Calculated properties

SrCaAlGa intermetallic (F-43m) by GGA-PBEsol => bulk elastic modulus 36 GPa
copper hafnium sulfide Cu<sub>2</sub>HfS<sub>3</sub> (C2/m) by GGA-PBEsol => bulk elastic modulus 62 GPa
magnesium lanthanum oxide MgLa<sub>3</sub>O (Pm-3m) by HSE => bulk elastic modulus 57 GPa
Ag<sub>9</sub>Cu intermetallic (P4/mmm) by EAM (force field) => bulk elastic modulus 108 GPa